InGaAl2NP3 (Cm) by DFT-r2SCAN => average distance between each In atom and its closest neighbour 2.242 angstrom, average distance between each Ga atom and its closest neighbour 2.027 angstrom
InGa2BNP3 (P1) by DFT-r2SCAN => average distance between each In atom and its closest neighbour 2.204 angstrom